| Formula | Space group | Method | CIE L* | a* | b* | Chroma C* |
|---|---|---|---|---|---|---|
| ScVRh4Ga2 | P4/mmm | DFT-r2SCAN | 74 | 5 | 5 | 7 |
| Ce6Mg23P | Fm-3m | DFT-r2SCAN | 82 | 3 | -2 | 3 |
| TiNiC | P-62m | DFT-r2SCAN | 73 | 3 | -3 | 5 |
| SrCo₂Ga | R-3m | DFT-r2SCAN | 74 | 3 | 1 | 3 |
| BaAu₃Ge | P4/nmm | DFT-r2SCAN | 77 | 1 | 3 | 3 |
| Zr₄Ir₂N | Fd-3m | DFT-r2SCAN | 74 | 2 | 3 | 4 |
| La3Cu2Zn2P4 | P-3m1 | DFT-r2SCAN | 68 | 1 | 1 | 1 |
| KIrCl₆ | F-43m | r²SCAN+rVV10 | 28 | 4 | -16 | 16 |